Calculated properties

When the (11-20) Zr2Ti2C3N surface (#166) (7.9 Å slab) is calculated with DFT (LDA), the WF is 3.50 eV.
We ran DFT-HSE06 on the (100) Pd4AuIn surface (#12) (16.8 Å slab) and found that its WF is 4.39 eV.
When the (10-10) ScTi2Zn6 surface (#191) (12.7 Å slab) is calculated with OFR2, the WF is 4.52 eV.
When an atomically thin sheet of SnSiTe3 (#162) (2-layer stack) is calculated with DFT (LDA), the WF is 5.03 eV.
We ran HSE03 on an atomically thin sheet of AgC2S2O6F6 (#2) (2-layer stack) and found that its WF is 7.42 eV.
When the (10-10) Al2C surface (#194) (13.5 Å slab) is calculated with DFT-r2SCAN (remark: doubtful), the WF is 3.35 eV.
When an I substitutional on Te (site 3 of 6) in a sheet of SnSb3Te6 (1/12 substitution) is calculated with BEEF-vdW (remark: doubtful), the WF is 5.08 eV.
When an atomically thin sheet of CuC4N2H4Cl2 is calculated with DFT (LDA) (remark: doubtful: the run may have ended in a false, metastable or unconverged electronic or spin state), the WF is 5.16 eV.
When the (11-20) SrCuGe surface (#194) (8.3 Å slab) is calculated with DFT-PBEsol, the WF is 3.55 eV.
When the (110) CaMgAuAl surface (#12) (8.1 Å slab) is calculated with r2SCAN+rVV10, the WF is 4.00 eV.
When the (11-20) In4GaTe3Se2 surface (#166) (4.2 Å slab) is calculated with DFT-HSE06, the WF is 4.66 eV.
When the (001) Ti2Ta2Nb2C3 surface (#12) (14.5 Å slab) is calculated with DFT-PBEsol, the WF is 4.54 eV.
When a (001)-cut slab of TiPt4 (ca. 14 Å thick, in the ordered crystal's own setting) is calculated with DFT (LDA), the WF is 4.95 eV.
We ran DFT-HSE06 on the (001) FeCoNi surface (#62) (3.7 Å slab) and found that its WF is 3.67 eV.
When the (101) surface of MnFe2F8 (I-42m) (8.7 Å film) is calculated with WC (remark: not the ground state), the WF is 7.15 eV.
When the (010) Cu2SiTe3 surface (#43) (6.2 Å slab) is calculated with DFT-HSE06 (remark: doubtful), the WF is 5.21 eV.